DFT results

SCAN predicts that monoclinic Sn2TiGeS4Se4 (C2, #5) has a formation energy per atom of -0.54 eV/atom.